Computed values

Crystal	Space group	Case	Functional	Result	expt.
PdPb2	I4/mcm	-1% biaxial strain in the (001) plane	optB86b-vdW	DOS within ~0.2 eV of EF 0.493 states/eV per atom; energy difference ΔE with respect to the unstrained lattice 1.739 meV atom⁻¹; average in-plane stress (tensile positive) -1.183 GPa	-
LaYPt4Si4	Cmmm	-0.5% [100] uniaxial strain	r²SCAN	DOS within ~0.2 eV of EF 0.343 states/eV per atom; energy difference ΔE with respect to the unstrained lattice 0.134 meV atom⁻¹; stress along the uniaxial loading direction (positive for tension) -0.282 GPa	-
TaN	P-6m2	-	GGA-PBE	DOS within ~0.2 eV of EF 0.035 states/eV per atom; E − E(P-62m) 27.08 meV atom⁻¹	-
SnTaMoSe6	P3m1	-	rev-vdW-DF2	DOS within ~0.2 eV of EF 0.397 states/eV per atom	-
PdPtCo2O4	C2/m	biaxially strained by -2% in the (010) plane	vdW-DF-cx	DOS within ~0.2 eV of EF 0.153 states/eV per atom	-
Pt4Ge3Si3	P-6m2	+3% uniaxial strain along [11-20]	r²SCAN	DOS within ~0.2 eV of EF 0.305 states/eV per atom; energy difference ΔE with respect to the unstrained lattice 3.966 meV atom⁻¹; stress along the uniaxial loading direction (positive for tension) 2.897 GPa	-
Ti2VPtSi4	Pm	under an applied pressure of 4 GPa	GGA-PBEsol	DOS within ~0.2 eV of EF 0.499 states/eV per atom	-
NiAs-type CrTe	P63/mmc	-	GGA-PBEsol	DOS within ~0.2 eV of EF 0.725 states/eV per atom; mean Fermi velocity ⟨vF⟩ 3.583 10⁵ m/s; degree of spin polarisation around EF 38.77 %; largest local spin magnetic moment μ_spin 3.263 Bohr magnetons	ordered moment = 2.45 μB (NiAs type, for Cr)
HfVMoSi6	P2	-	WC	DOS within ~0.2 eV of EF 0.355 states/eV per atom	-
Cu	Fm-3m	under an applied pressure of 3 GPa	BLYP	DOS within ~0.2 eV of EF 0.290 states/eV per atom; mean Fermi velocity ⟨vF⟩ 11.50 10⁵ m/s	-
Pb2TiMnO6	P4/mmm	-	WC	DOS within ~0.2 eV of EF 0.162 states/eV per atom; degree of spin polarisation around EF 93.46 %; largest local spin magnetic moment μ_spin 2.657 Bohr magnetons	-
L12 Pd3Fe	-	-	GGA-PBE	DOS within ~0.2 eV of EF 0.832 states/eV per atom; mean Fermi velocity ⟨vF⟩ 2.884 10⁵ m/s; degree of spin polarisation around EF -49.53 %; largest local spin magnetic moment μ_spin 3.264 Bohr magnetons	ordered moment = 2.86 μB (for Fe, ordered alloy, neutron diffraction)